Simulation summary

crystal, symmetry, method, shear modulus G [GPa], E-modulus [GPa], Poisson ratio (ν), theoretical density [g/cm³], bulk modulus [GPa], A^U
YbNiH3, Pm-3m, r²SCAN, 59.4, 152, 0.28, 9.20, 115, 0.01